DFT results

Compound, Symmetry, Theory, Computed energy band gap [eV]
Fe4SrBaP2As2, Amm2, DFT-PBEsol, 0.00